First-principles data

CuAl3As2Se2 in P-4m2 | HSE06+SOC | carrier concentration n = p in the undoped material at 900 K: 5e+14 per cm³
Bi$_3$W$_2$SbO$_{12}$ in P1, No. 1 | r2SCAN+SOC | carrier concentration n = p in the undoped material at 900 K: 1.3e+15 per cm³